Computed values

crystal & system & theory & remark & result \\
\hline
amorphous SiO2 with 4.1 OH per nm² & reaction [C2H3O2]* + Hf(NMe2)4 → NMe2* + [C2H3O2]Hf(NMe2)3 (Hf(NMe2)4 = tetrakis(dimethylamido)hafnium) at a full inhibitor layer of acetic acid (bound by AcOH + OH* → C2H3O2* + H2O; 3.4 per nm²), less one molecule per cell,, 1.45 nm² cell, gas at 10 Pa & transition-state theory on HSE06-D3(BJ)//r²SCAN+rVV10 & not checked against measurements; an unconfirmed saddle; one patch of a glass that a learned potential made; the slab has a lower form; with estimated vibrations & log10 of the net rate per site in s⁻¹, ignoring competing reactions (150 °C) -1.1; log10 of the net rate per site in s⁻¹, ignoring competing reactions (250 °C) -1.9; log10 of the net rate per site in s⁻¹, ignoring competing reactions (350 °C) -2.4 \\
amorphous Si$_{3}$N$_{4}$ surface with 4.3 NH$_{2}$ nm⁻² and 4.3 NH nm⁻² & reaction N-H* + MoCl5 → N-MoCl4* + HCl at a full inhibitor layer of dichlorodimethylsilane (bound by SiMe2Cl2 + H* → SiC2H6Cl* + HCl; 2.6 per nm²), surface cell area 1.16 nm², p = 10 Pa & transition-state theory on HSE06-D3(BJ)//r²SCAN+rVV10 & not checked against measurements; from a constrained structure, not a true saddle; its edge-sharing tetrahedra may be unusually reactive; its electronic state is in doubt; one patch of a glass that a learned potential made; the slab has a lower form; with estimated vibrations & log10 of the net rate per site in s⁻¹, ignoring competing reactions (250 °C) -1.8; log10 of the net rate per site in s⁻¹, ignoring competing reactions (400 °C) -1.8; log10 of the net rate per site in s⁻¹, ignoring competing reactions (550 °C) -1.9 \\
bare W(110) surface & reaction Mo(C6H6)2 → C12H11Mo* + H* (by C-H scission) at a full inhibitor layer of butanethiol (bound by BuSH → C4H9* + S* + ½ H2; 2.7 per nm²), surface cell area 1.48 nm², p = 10 Pa & transition-state theory on r²SCAN+rVV10 & not checked against measurements; a structure isn't fully relaxed; assumes that the H is carried off; from a constrained structure, not a true saddle; the inhibitors move aside, over an unknown barrier; the top may be a constrained point on the way into the layer; the true top may be higher; with estimated vibrations & log10 of the net rate per site in s⁻¹, ignoring competing reactions (150 °C) -14.6; log10 of the net rate per site in s⁻¹, ignoring competing reactions (250 °C) -12.0; log10 of the net rate per site in s⁻¹, ignoring competing reactions (350 °C) -10.1 \\
amorphous Al$_{2}$O$_{3}$ with 7.2×10¹⁴ OH/cm² & reaction O-H* + Mo(PhEt)2 → O-Mo(PhEt)(PhEt·H)* (Mo(PhEt)2 = bis(ethylbenzene)molybdenum) at a full inhibitor layer of bis(dimethylamino)dimethylsilane (bound by SiMe2(NMe2)2 + H* → SiC4H12N* + C2H7N; 1.8 per nm²), less one molecule per cell,, surface cell area 1.11 nm², p = 10 Pa & transition-state theory on HSE06-D3(BJ)//r²SCAN+rVV10 & not checked against measurements; an unconfirmed saddle; crowded by its periodic images; one patch of a glass that a learned potential made; the product can fall back, so it assumes a further step that takes 1 s; the slab has a lower form; with estimated vibrations & log10 of the net rate per site in s⁻¹, ignoring competing reactions (150 °C) -18.3; log10 of the net rate per site in s⁻¹, ignoring competing reactions (250 °C) -16.7; log10 of the net rate per site in s⁻¹, ignoring competing reactions (350 °C) -16.6 \\
amorphous HfO$_{2}$ with 6.7×10¹⁴ OH/cm² & reaction O-H* + SiMe3Cl → O-SiMe3* + HCl (SiMe3Cl = chlorotrimethylsilane), surface cell area 1.19 nm², p = 10 Pa & transition-state theory on ωB97M-V//r²SCAN+rVV10 & r2SCAN+rVV10 missed its lab check on sticking probabilities; a lower path may exist; one patch of a glass that a learned potential made; the adsorbed product is no minimum & log10 of the net rate per site in s⁻¹, ignoring competing reactions (150 °C) -1.5; log10 of the net rate per site in s⁻¹, ignoring competing reactions (250 °C) -1.3; log10 of the net rate per site in s⁻¹, ignoring competing reactions (350 °C) -1.1; log10 of the net rate per site in s⁻¹, ignoring competing reactions (450 °C) -0.9 \\
(0001) surface of ruthenium with all fcc hollow sites occupied by hydrogen atoms & reaction MoO2Cl2 → MoOCl2* + O*, surface cell area 1.01 nm², p = 10 Pa & transition-state theory on optB88-vdW//r²SCAN+rVV10 & r2SCAN+rVV10 missed its lab check on sticking probabilities; another reaction may be faster; the product can fall back, so it assumes a further step that takes 1 s & log10 of the net rate per site in s⁻¹, ignoring competing reactions (150 °C) -18.9; log10 of the net rate per site in s⁻¹, ignoring competing reactions (250 °C) -17.8; log10 of the net rate per site in s⁻¹, ignoring competing reactions (350 °C) -17.0; log10 of the net rate per site in s⁻¹, ignoring competing reactions (450 °C) -16.4 \\
clean (100)-oriented TiN surface & reaction MoO2Cl2 → MoO2Cl* + Cl* at a full inhibitor layer of 1,2,4-triazole (bound by triazole → C2H2N3* + ½ H2; 5.6 per nm²), surface cell area 1.78 nm², p = 10 Pa & transition-state theory on rev-vdW-DF2//r²SCAN+rVV10 & not checked against measurements; its electronic state is in doubt; the product can fall back, so it assumes a further step that takes 1 s; with estimated vibrations & log10 of the net rate per site in s⁻¹, ignoring competing reactions (250 °C) -13.4; log10 of the net rate per site in s⁻¹, ignoring competing reactions (400 °C) -12.9; log10 of the net rate per site in s⁻¹, ignoring competing reactions (550 °C) -13.1 \\
bare Mo(110) surface & reaction [C6H17N2Si]* + Mo(PhEt)2 → [C6H17N2Si]Mo(PhEt)* + PhEt (Mo(PhEt)2 = bis(ethylbenzene)molybdenum) at a full inhibitor layer of bis(dimethylamino)dimethylsilane (bound by SiMe2(NMe2)2 → SiC6H17N2* + ½ H2; 2.0 per nm²), surface cell area 1.54 nm², p = 10 Pa & transition-state theory on r²SCAN+rVV10 & not checked against measurements; a structure isn't fully relaxed; an unconfirmed saddle; with estimated vibrations & log10 of the net rate per site in s⁻¹, ignoring competing reactions (150 °C) -26.1; log10 of the net rate per site in s⁻¹, ignoring competing reactions (250 °C) -20.9; log10 of the net rate per site in s⁻¹, ignoring competing reactions (350 °C) -17.3 \\
bare Cu(111) surface & reaction [C2H3O2]* + Hf(NMe2)4 → NMe2* + [C2H3O2]Hf(NMe2)3* (Hf(NMe2)4 = tetrakis(dimethylamido)hafnium) at a full inhibitor layer of acetic acid (bound by AcOH → C2H3O2* + ½ H2; 6.7 per nm²), less one molecule per cell,, surface cell area 1.48 nm², p = 10 Pa & transition-state theory on rev-vdW-DF2//r²SCAN+rVV10 & not checked against measurements; from a constrained structure, not a true saddle; the product can fall back, so it assumes a further step that takes 1 s; the top may be a constrained point on the way into the layer; with estimated vibrations & log10 of the net rate per site in s⁻¹, ignoring competing reactions (150 °C) -13.3; log10 of the net rate per site in s⁻¹, ignoring competing reactions (250 °C) -14.3; log10 of the net rate per site in s⁻¹, ignoring competing reactions (350 °C) -15.0 \\